[HSE06 hybrid DFT] orthorhombic In2BiPO8 in Immm, no. 71 (remark: doubtful: the cell and its end members may not have kept one structure): mixing energy relative to InBiO4 and InPO4 in the Cmmm structure = 39.31 meV per atom